Computed values

1. Co3Si4 (Pnma): DFT (r2SCAN) mean Bader charge (Co) -0.67 e, mean Bader charge (Si) 0.51 e
2. MgTi8O16 (P1): r2SCAN+U mean Bader charge (Mg) 1.74 e, mean Bader charge (Ti) 2.31 e, mean Bader charge (O) -1.27 e
3. C4H8Br2N4 (P2_1/c): r2SCAN+rVV10 mean Bader charge (C) 0.61 e, mean Bader charge (H) 0.22 e, mean Bader charge (N) -0.83 e, mean Bader charge (Br) -0.46 e
4. Mg2IrPt9 (P4/mmm): DFT (r2SCAN) mean Bader charge (Mg) 1.66 e, mean Bader charge (Ir) 0.19 e, mean Bader charge (Pt) -0.39 e
5. double perovskite Ba2MgUO6: DFT (r2SCAN) mean Bader charge (Ba) 1.59 e, mean Bader charge (Mg) 1.76 e, mean Bader charge (U) 2.89 e, mean Bader charge (O) -1.31 e
6. GaCl4 (C2/m): r2SCAN+rVV10 mean Bader charge (Ga) 1.64 e, mean Bader charge (Cl) -0.41 e
7. MoCrAl2B2 (Amm2): DFT (r2SCAN) mean Bader charge (Mo) -0.27 e, mean Bader charge (Cr) 0.22 e, mean Bader charge (Al) 1.05 e, mean Bader charge (B) -1.03 e
8. Sr(HF2)2 (Fddd): DFT (r2SCAN) mean Bader charge (Sr) 1.75 e, mean Bader charge (H) 0.74 e, mean Bader charge (F) -0.81 e
9. C20H20CdN2O8 (P-1): r2SCAN+rVV10 mean Bader charge (N) -1.33 e, mean Bader charge (H) 0.19 e, mean Bader charge (Cd) 1.37 e, mean Bader charge (C) 0.37 e, mean Bader charge (O) -1.24 e
10. La5CO4 (I4/m): DFT (r2SCAN) mean Bader charge (La) 1.59 e, mean Bader charge (C) -2.05 e, mean Bader charge (O) -1.47 e
11. MgZr2C (R3m): DFT (r2SCAN) mean Bader charge (Mg) 0.46 e, mean Bader charge (C) -2.39 e
12. La2MgGe3 (Pnma): DFT (r2SCAN) mean Bader charge (La) 1.47 e, mean Bader charge (Mg) 1.50 e, mean Bader charge (Ge) -1.48 e
13. Ti5Si2Sb2 (Cmce): DFT (r2SCAN) mean Bader charge (Ti) 1.22 e, mean Bader charge (Si) -1.66 e, mean Bader charge (Sb) -1.38 e
14. La3AuGe3 (Imm2): DFT (r2SCAN) mean Bader charge (La) 1.41 e, mean Bader charge (Au) -1.20 e, mean Bader charge (Ge) -1.01 e
15. NaCrHfS4 (P2/m): DFT (r2SCAN) mean Bader charge (Na) 0.87 e, mean Bader charge (Cr) 1.41 e, mean Bader charge (Hf) 2.27 e, mean Bader charge (S) -1.14 e
16. MgCu2Zn (Fm-3m): DFT (r2SCAN) mean Bader charge (Mg) 1.59 e, mean Bader charge (Cu) -0.71 e, mean Bader charge (Zn) -0.17 e